{"formula": "Ba2Cu3Al", "sg": "Cm, #8", "xc": "PET-MAD-S 1.6 (machine-learned potential)", "Hill shear modulus [GPa]": 9.09, "VRH Young's modulus [GPa]": 24.79, "Voigt-Reuss-Hill Poisson ratio ν_VRH": 0.364, "polycrystalline longitudinal sound velocity [km/s]": 2.811, "shear sound speed (polycrystalline) [km/s]": 1.298, "Debye temperature from elastic constants [K]": 148.4}
{"formula": "K2CaZrS4", "sg": "P2/m, #10", "xc": "GW (G₀W₀@HSE06)", "theoretical energy band gap [eV]": 2.82}